A free-standing [0001] NW (diameter 1.01 nm) of NbSi2 (P6222) (wire stoichiometry Nb12Si24, 36 atoms in the 1D unit cell) was studied in RPBE on rescaled r2SCAN geometries (remark: partly reconstructed from the ideal cut; functionals differ widely on its moments; its moments gain little, and may vanish with more k-points), where its Fermi-level DOS per atom equals 0.722 states/(eV atom).
Within r2SCAN+rVV10, the reaction HBr(g) → Br(surface) + 1/2 H2(g) on initially unpassivated niobium (110) surface with bromine adsorbed to an areal density of 9.8 atoms/nm² (0.92 nm^2 surface supercell) (remark: this method missed its lab check) is found to have a mean differential reaction energy over the range from zero to this coverage of -2.33 eV.
One Br atom captured by the Al monovacancy in AuAl2 (Fm-3m) (4 Au and 6 Al around the Br atom, energy to form the vacancy counted, Br2 gas as the Br source, removed Al placed in a pure Al reservoir) was studied in DFT (r2SCAN) (remark: not checked against measurements), where its dissolution energy neglecting zero-point vibrations equals 2.34 eV and its E_sol (with ZPE) equals 2.35 eV.
Within RPBE on r2SCAN geometries, the recoil ejection of Cl from the surface of initially bare cubic TaN(100), then modified (N replaced by 3 Cl: 2.6 per nm²) (outward normal impulse on an outermost chlorine atom bound to 1 surface tantalum atom, 0.77 nm² simulation cell at 0 K) (remark: not checked against measurements; may be of another electronic state than r2SCAN's) is found to have an unrelaxed removal energy of neutral Cl (all atoms fixed) of 3.92 eV.
La on the Bi site (La_Bi) in rhombohedral Bi2Se3 was studied in r2SCAN+rVV10 with HSE06 band edges (remark: this method missed its lab check), where its sole stable charge state equals 0.00 e.
The band of the antisymmetric Hf-N stretch of N bonded to two C and Hf (mixed with the rock of CH3 bonded to N; one mode per cell) at the reacting site after the step N-H* + Hf(NMe2)4 → N-Hf(NMe2)3* + HNMe2 on β-phase Si3N4 (10-10) surface with areal densities of 4.5 NH2/nm² and 4.5 NH/nm² (supercell cross-section 1.3 nm²) was studied in r2SCAN+rVV10 (remark: the product may have lower forms; less sure, as it couples to atoms that were held), where its fraction of the band's vibrational character from the assigned motion equals 32 %.
The etch step *Al + *OH + HCl(g) → *Al-Cl + H2O(g) (HCl turning OH into H2O; once the site has reacted with 1 HCl) on bare α-Al2O3(1-102) (1.22 nm² cell) was studied in RPBE//r2SCAN+rVV10 (remark: not checked against measurements; includes a rearrangement after desorption), where its desorption energy of the gas-phase product equals 0.83 eV.
the gas-phase dissociative ionization e⁻ + MoCl(NCMe)2 → MoCl(NCMe)⁺ + MeCN + 2 e⁻ (NCMe: acetonitrile) was studied in CCSD(T)//ωB97X-D3(BJ) (remark: not checked against measurements; some of this molecule's thresholds have a large triples correction), where its thermochemical onset at 0 K equals 8.82 eV.
the aqueous cleavage of the Cd-Se bond of Cd(OH)(H2O)2-SeH (a cluster model of CdSe) by acid hydrolysis with H3O⁺ (3 further explicit waters, etchant at 1 mol/L, hydrolysis) was studied in PBE0-D3(BJ)/SMD//B3LYP-D4 (remark: this method missed its lab check; the change with temperature is unreliable; a structure keeps a stray imaginary mode; the metal has fewer neighbors than in many solids, so may react far more easily than its film; the metal may hold too few waters; ωB97M-V's barriers on metals are below measured ones), where its log10 of the per-bond transition state theory rate in s⁻¹ at 80 °C in 1 M etchant equals 5.2 and its log10 of the per-bond transition state theory rate in s⁻¹ at 160 °C in 1 M etchant equals 6.7.
Within DFT (r2SCAN), an O atom (bonded to 3 Ga and 1 Zn; 3.20 Å from the defect) at interstitial H (charge +1; as a hydroxyl; nearest metals Zn at 2.4 Å, In at 2.6 Å, Zn at 2.8 Å, Ga at 3.2 Å and Ga at 3.4 Å) in amorphous In-Ga-Zn-O (In:Ga:Zn = 3:2:1) (remark: not checked against measurements; a learned potential made the glass; without the cell's charged background, about 0.2 eV higher per unit of positive charge; with the core hole its sign may differ) is found to have an initial-state O 1s binding energy relative to the average for oxygen in the defect-free film of 0.46 eV and an initial-state O 1s core-level binding energy shift relative to the same atom in the defect-free structure of 0.02 eV.
Within r2SCAN with semicore states, a Ga atom (bonded to 4 O at 1.82 to 1.86 Å) in amorphous Ga2O3 (defect-free, quenched sample 5) (remark: such values missed their lab check; a learned potential made the glass) is found to have a C_Q(⁷¹Ga) of 12.9 MHz.
Within LAK with a full core hole on r2SCAN geometries, the mean spectrum of 8 random O atoms in amorphous In-Zn oxide (In:Zn = 1:5) (defect-free, quenched sample 4, 1 eV broadening, energy scale calibrated to ZnO's measured peak) (remark: not checked against measurements; a learned potential made the glass) is found to have an O K-edge XAS peak cross-section (1st of 2 peaks) of 0.89 Mb and an O K-edge XAS peak cross-section (peak 2 of 2) of 0.72 Mb.
K on the Cd site (K_Cd) in zinc-blende CdTe was studied in r2SCAN+rVV10, where its shortest K–Te separation, defect charge 0 equals 3.17 angstrom and its Δr(K) from the lattice site, q = 0 equals 1.38 angstrom.
The Mg-Mg pair (Mg_Hf–Mg_Hf) in HfO2 (Pca21) (charge -1, spin 1/2, about C1 symmetry, nucleus: O with 1 O at 1.33 Å, 2 Mg at 2.25 to 2.30 Å and 1 Hf at 2.50 Å, 1.33 Å from the atom with the most spin) was studied in r2SCAN on HSE06 geometries (remark: this charge is never the stable one; the electron may be partly the host's own), where its N↑ − N↓ in the atom's Voronoi cell equals 0.395 electrons.
An N atom (in C2H6N; bonded to 2 C, and to 2 Cu of the surface) of the adsorbed product of the step SiMe3(NMe2) → SiMe3* + NMe2* on bare Cu(110) (coverage 0.93 per nm²) was studied in RPBE ΔSCF on r2SCAN+rVV10 geometries (remark: its lab check passed, but had no case like this; the product may have lower forms), where its N 1s core-level binding energy (CLBE, Fermi-level reference, aligned to one measured peak) equals 397.76 eV.
Within optB88-vdW//rev-vdW-DF2, H2O2* dissociation to 2 OH* on Mo(110) pre-covered with 8.9 Cl atoms/nm² (cell cross-section 1.12 nm^2) (remark: the same calculation in rev-vdW-DF2 missed its lab check on clean surfaces' barriers; an adsorbed state may be short-lived; only a state on top of the layer, and a chemisorbed one may have been missed; the barrier may be too high, as the path starts above the reactants' lowest state; the layer rearranges into a higher form than its reference, and a lower one may exist; the saddle is mainly another motion than the bond's breaking) is found to have an energy barrier for the surface reaction from the adsorbed initial state of 0.97 eV.
Within harmonic transition-state theory on r2SCAN+rVV10//rev-vdW-DF2, the surface reaction MoBr2(ads) + H(ads) → MoBr(ads) + HBr(ads) on Si-terminated hexagonal MoSi2(10-11) (remark: the same calculation in rev-vdW-DF2 missed its lab check on barriers) is found to have a log10 of the forward reaction rate per site in s⁻¹ at unit coverages and 200 °C of -2.6, a log10 of the forward reaction rate per site in s⁻¹ at unit coverages and 300 °C of 0.2, a log10 of the forward reaction rate per site in s⁻¹ at unit coverages and 400 °C of 2.1 and a log10 of the backward rate constant in site⁻¹ s⁻¹ at 300 °C and unit coverages of 11.9.
Na on Mo's site in Mo2C (Pbcn) (rich limits set by the pure elements or spontaneous vacancies, ignoring other compounds) was studied in RPBE on r2SCAN geometries (remark: not checked against measurements), where its Na impurity formation energy in the Mo-rich limit, referenced to bulk Na equals 2.68 eV and its Na impurity formation energy in the C-rich limit, referenced to bulk Na equals 2.41 eV.
Within a mean-field microkinetic model on RPBE//rev-vdW-DF2 (worse than guessing on published processes), the CoSi2 film grown by thermal ALD from sequential Co(CH2CHCH2)(CO)3 and SiH2Cl2 exposures, in that order, on Co/Si-terminated CoSi2(110) (doses: 10 Pa for 2 s then 100 Pa for 10 s, with 5 s purges) (remark: this model missed its lab check; the model has no sink for the precursor's carbon, so any that stays limits growth; some by-products' volatility is assumed; saturation is unsure, as dense layers rebuild the surface; no growth of CoSi2; that may be false, as this functional puts deposition too far uphill) is found to have a net growth per cycle of cobalt at a deposition temperature of 400 °C of 0.00 atoms/nm² and a net growth per cycle of silicon at a deposition temperature of 400 °C of 0.0057 atoms/nm².
Within r2SCAN on r2SCAN+rVV10 geometries, the reaction Si-C + HBr → Si-Br + H-C of one molecule with one Si-C bond in H-free a-SiO_xC_y with 9 at.% C (cell composition Si42C10O64) (avg. over 3 typical bond sites) (remark: the same calculation in r2SCAN+rVV10 missed its lab check on reaction energies; the glass is a bond-switching model) is found to have a Δ_rE relative to the infinitely separated molecule and glass, negative if exoergic of 1.49 eV.
Within DFT (PBEsol), antiferroelectric orthorhombic (Pbca) ZrO2 doped with nitrogen at 3.12% of the anion sites and compensated by vacancies at 1.56% of the oxygen sites (epitaxially constrained to the polar phase's -2% biaxially strained (001) plane, in its own most stable orientation, Zr32O61N2 cell) (remark: not checked against measurements) is found to have a theoretical E_gap (counting any defect levels) of 3.20 eV.
Within hybrid DFT (HSE06), the Zn-As pair (Zn_Ga–As_N) in hexagonal GaN (lowest formation energy configuration for each q) (remark: not checked against measurements) is found to have an E_f(strained) − E_f(unstrained) for q = -1 at E_F = E_VBM, hydrostatic ΔV/V_0 = -1.5% of 347 meV, an E_f(strained) − E_f(unstrained) for q = -1 at E_F = E_VBM, hydrostatic ΔV/V_0 = +1.5% of -340 meV, a ΔE_form (-2% biaxial strain, (001) plane, q = -1, E_F at VBM) of 609 meV, a ΔE_form (+2% biaxial strain, (001) plane, q = -1, E_F at VBM) of -747 meV, a change in defect formation energy at -1% strain under uniaxial stress along [100] for charge state -1, most favorable orientation, Fermi level at the VBM of 63 meV and a change in defect formation energy at +1% strain under uniaxial stress along [100] for charge state -1, most favorable orientation, Fermi level at the VBM of -146 meV.
The vacancy-Mg pair (V_O–Mg_Hf) in ordered Hf0.5Zr0.5O2 (Pc) (polar orthorhombic phase, alternating Hf/Zr (001) layers, charge state +1, S = 1/2, O site coordinated by 2 Hf and 1 Zr (average distance 2.11 Å), approximately C1 symmetry) was studied in r2SCAN on HSE06 geometries (remark: this charge is never the stable one), where its integrated spin density summed over all Hf sites equals -0.01 electrons, its integrated spin density summed over all Mg sites equals 0.00 electrons, its integrated spin density summed over all O sites equals 1.04 electrons and its integrated spin density summed over all Zr sites equals -0.03 electrons.
Ag diffusing by the vacancy mechanism in ZrB2 (P6/mmm) (Zr-site substitutional–vacancy pair, vacancy also on the Zr site) was studied in optB86b-vdW on r2SCAN geometries (remark: the same calculation in r2SCAN missed its lab check; may not be converged with the cell's size), where its activation energy for diffusion with a frozen-in vacancy concentration equals 4.62 eV.
Within PBEsol ΔSCF on HSE06 geometries, a Ga atom (bonded to 1 O at 1.87 Å and 3 N at 1.92 to 2.07 Å; 2.8 Å from the defect's centre; 1.6 Å into the GaN from the interface) at an N vacancy with added 2 H (charge 0; spin moment 1 μB; 0.3 Å into the amorphous SiO2 from the interface) in a stack of SiO2 on (1-100)-oriented GaN (remark: atoms' shifts narrowly missed their lab check; one small model of the interface; atoms move off their sites; a lower structure may be missing) is found to have an initial-state Ga 2p binding energy shift relative to the same atom in the defect-free structure of -0.25 eV and a final-state (screening) contribution to the Ga 2p binding energy shift relative to the same atom in the defect-free structure of 0.08 eV.
Within PBEsol on HSE06 geometries, the N-F pair (N_O–F_O) in sinoite (Si2N2O) (charge +1, spin 1/2, about Cs symmetry, nucleus: N with 3 Si at 1.68 to 1.74 Å, 2.64 Å from the atom with the most spin, mean of 2 alike) is found to have an a_iso(¹⁴N) of 7.67 MHz, a nitrogen-14 anisotropic hyperfine parameter (A∥ − a)/2 of 3.33 MHz, a quadrupolar coupling constant C_Q for nitrogen-14 of -1.56 MHz and a N↑ − N↓ in the atom's Voronoi cell of 0.062 electrons.
The reaction O-H* + Si2Cl6 → O-Si(SiCl3)Cl2* + HCl (first ligand exchange; SiCl3 = trichlorosilyl) on α-quartz SiO2(0001) with 9.7 geminal silanols per nm² (1.44 nm² cell) was studied in ωB97M-V//r2SCAN+rVV10 with a CCSD(T) cluster correction (remark: r2SCAN+rVV10 missed its lab check on barriers; a higher saddle may lie on the way; the saddle covers only part of the step), where its ΔE‡ (from the adsorbed state) equals 1.10 eV, its transition-state energy relative to the separated reactants equals 0.51 eV, its activation energy of the reverse reaction starting from the adsorbed products equals 1.13 eV and its effective energy barrier including the desorption step (largest climb from any state to any later state) equals 1.10 eV.
Within HSE06 + one-dimensional multiphonon theory, interstitial C next to interstitial C in 4H-SiC (P63mc) (net spin 1 μB at charge +1 and 0 μB at charge 0) (remark: from an extrapolated curve; such values missed their lab check badly, and real capture can be far faster) is found to have a hole capture cross section by direct multiphonon emission at 300 K for the defect in charge state 0 of 4.9e-16 cm², a hole capture cross section by direct multiphonon emission at 150 K for the defect in charge state 0 of 6.6e-16 cm², a hole capture cross section by direct multiphonon emission at 450 K for the defect in charge state 0 of 4.3e-16 cm², a nonradiative hole capture coefficient at 300 K, direct multiphonon emission, for a centre initially in charge state 0 of 4.5e-09 cm³/s and an E_a of the hole-capture cross-section σ_p(T) around 300 K (initial charge state q = 0) of -0.01 eV.
An O atom (bonded to 3 In and 1 Zn; 2.73 Å from the defect) at an O vacancy holding one H (charge -1; as H on metal; the missing O was bonded to 3 In and 1 Zn; nearest metals In at 2.2 Å, In at 2.2 Å, Zn at 2.3 Å, In at 2.3 Å and In at 3.1 Å) in a-InZnO (In:Zn = 1:2) was studied in LAK on r2SCAN geometries (remark: such values missed their lab check; a learned potential made the glass; it may ionize in a larger cell; metals trap two of the electrons, and in HSE06 such forms are almost never as stable as charge +1), where its oxygen-17 quadrupolar coupling C_Q equals -1.52 MHz.
Within RPBE//r2SCAN+rVV10, the reaction SnCl3* → SnCl2* + Cl* (decomposition of an adsorbed fragment; the group's Cl moves to a surface Si atom that is three or more bonds from its site, and its Sn atom bonds to a surface Si atom that is three or more bonds from its site) at the two atoms of one dimer (Si-SnCl3 and Si-Cl) on otherwise clean silicon (001)-(2×1) surface (periodic surface cell, 2.36 nm²) (remark: r2SCAN+rVV10 missed its lab check on barriers; a higher saddle may lie on the way; may be too high, as neighbouring dimers tilt alike at a saddle; the saddle covers only a later part of the step; the saddle covers only part of the step; the surface rearranged as it relaxed) is found to have a barrier for the reverse reaction of -0.02 eV.
Within transition-state theory on RPBE with PBEsol's prefactor, a single Al adatom at a close-packed step of V(110) (remark: the same calculation in r2SCAN+rVV10 missed its lab check on barriers; the prefactor is assumed, and may be tenfold off) is found to have an interlayer mass-transport rate per path, exchange mechanism, downward, at 25 °C of 6.1e+09 s⁻¹, an interlayer mass-transport rate per path, exchange mechanism, downward, at 100 °C of 2.1e+10 s⁻¹ and an interlayer mass-transport rate per path, exchange mechanism, downward, at 250 °C of 8.2e+10 s⁻¹.
Within r2SCAN ΔSCF on r2SCAN+rVV10 geometries, a surface W atom (bonded to 10 W, and to Cl of the adsorbate; level with the adsorbate-free surface's top heavy atom; one of 7 alike) beside reacted WCl6 (split into Cl4W (on W) and 2 × Cl (on W)) on bare W(110) (coverage 0.88 per nm²) (remark: its lab check passed, but had no case like this; other products may be lower) is found to have a W 4f7/2 core-level binding energy (CLBE, Fermi-level reference, aligned to one measured peak) of 31.25 eV, an E_B(W 4f7/2) − E_B(substrate W 4f7/2) of -0.15 eV, an initial-state contribution to the W 4f7/2 core-level shift relative to the substrate peak of 0.02 eV and a W 4f7/2 final-state shift vs. the substrate line of -0.17 eV.